{"compound": "Fe2Nb2PdTi", "space_group": "I4mm", "method": "HSEsol", "remark": "doubtful: the cells may be in different spin or electronic states, so their differences needn't come from the stated change", "ΔE_mix vs. P4/mmm Ti3Fe2Pd and P4/mmm Nb3Fe2Pd [meV/atom]": 111.6}